Crystal & Symmetry & Method & Refractive index at 589 nm (along b) & Refractive index at 589 nm (at 6° from c) & Refractive index at 589 nm (nearly perpendicular to the bc plane) \\
\hline
monoclinic Ca2GaGeN & P21/m, monoclinic & r²SCAN shifted to the HSE06 gap & 3.93 & 2.93 & 3.87 \\